Computed values

| Compound | Symmetry | System | Method | HSE06+G0W0 offset of the lowest empty d level above the conduction band minimum [eV] |
|---|---|---|---|---|
| CuHgO$_{2}$ | C2/m | start: HSE06 | spin-polarised G₀W₀@HSE06 | 0.77 |
| Cu2NiN2F4 | P2/m | start: HSE06 | spin-polarised G₀W₀@HSE06 | 1.93 |
| LiCu$_{3}$MnTeO$_{6}$ | C2 | start: HSE06 | spin-polarised G₀W₀@HSE06 | 3.28 |
| Cu$_{3}$CdMnAsO$_{6}$ | C2 | start: HSE06 | spin-polarised G₀W₀@HSE06 | 3.60 |
| Ag₂CF₆MnO₂ | C2/m | start: HSE06 | spin-polarised G₀W₀@HSE06 | 0.00 |
| Ni$_{2}$FeAlV$_{2}$O$_{8}$ | C2/m | start: HSE06 | spin-polarised G₀W₀@HSE06 | 0.00 |
| MgGe$_{2}$VO$_{6}$ | R$\bar{3}$ | start: HSE06 | spin-polarised G₀W₀@HSE06 | 1.90 |
| FeVO$_{3}$ | R32 | start: HSE06 | spin-polarised G₀W₀@HSE06 | 0.00 |
| GeV$_{2}$O$_{4}$ | Fd$\bar{3}$m | start: HSE06 | spin-polarised G₀W₀@HSE06 | 0.96 |
| FeV(BO$_{3}$)$_{2}$ | P2/c | - | spin-polarised G₀W₀@HSE06 | 0.00 |